DFT results

HSE06 hybrid DFT predicts that Al2 Be1 O6 Ti1 in P1̄ has a calculated E_g^dir of 4.82 eV.
r2SCAN meta-GGA predicts that Cu2 Mn1 Sn2 Ti1 in P3m1 has a magnetization M of 0.77 Bohr magnetons per atom.
HSE06 hybrid DFT gives NaBeSb in P213 a calculated E_g^dir of 1.63 eV.
r²SCANh gives Lu2Hf5O13 in P1 a heat of formation of -3.85 eV atom⁻¹.
r2SCAN meta-GGA predicts that Li4 O8 Pt3 in C2/m has a partial charge on oxygen from Bader analysis of -1.04 e.
r2SCAN meta-GGA predicts that As1 Ge1 Mo1 Rh1 in Pmn2₁ has a theoretical density of 8.92 g cm⁻³, an E_compound − E_competing phases of 184 meV/atom, a cohesive energy of 4.70 eV atom⁻¹ and a D(E_F) of 0.40 per eV per atom.
HSE06 hybrid DFT predicts that Sr3GaN3 in P63/m has a heat of formation of -0.61 eV atom⁻¹.
r2SCAN meta-GGA predicts that Cd1 Hf1 Pt2 Sb2 in I4̄2d has a volume of 21.9 Å³/atom.
Experiment gives NbBr5 (phase not stated) a band gap of 2.0 eV. HSE06 hybrid DFT predicts that niobium pentabromide in P1̄ has a calculated VBM–CBM gap of 2.47 eV.
G0W0 with the Wannier-Mott model (from r²SCAN) predicts that Na2 Se2 Sr1 in P3̄m1 (remark: with the binding by the Wannier-Mott model) has a calculated optical band gap (G0W0-BSE) of 4.14 eV.
r²SCAN+U predicts that Na5Fe3O8 in P-1 has a volume of 10.9 Å³/atom.
r2SCAN meta-GGA gives Ba2 O6 Sr1 Te1 in C2/m a volume of 15.9 Å³/atom.
r2SCAN meta-GGA gives B1 C2 Li1 in C2/m a bulk modulus B of 148 GPa.
r2SCAN meta-GGA predicts that F1 Na1 O4 Yb4 in I4/m has a calculated VBM–CBM gap of 0.00 eV.
When HfO2 (phase not stated) is measured, the band gap is 6.0 eV. HSE06 hybrid DFT predicts that cotunnite hafnia in Pnma has a calculated VBM–CBM gap of 5.01 eV.
PBEsol+DMFT at 600 K with a fixed double counting predicts that Co2 Si2 Th1 in I4/mmm (double counting: fixed, kelvin: 600) has a smaller of the magnetic-ion shares of the valence and conduction band edge states in DMFT, taken as 0 when no gap exists or a wide band sets it of 0.0 %.